Simulation summary

Ba7Bi2O2Pd in I4/mmm was studied in r²SCAN+rVV10, where its N(EF) equals 0.41 per eV per atom.

Within r²SCAN, Au4Ga2In in R-3m is found to have a N(EF) of 0.33 per eV per atom.

Ir5Si4Sr2 in Fmmm was studied in r²SCAN, where its N(EF) equals 0.39 per eV per atom.

Within r²SCAN, Sc2MnGa3 in Fmmm is found to have a N(EF) of 0.46 per eV per atom.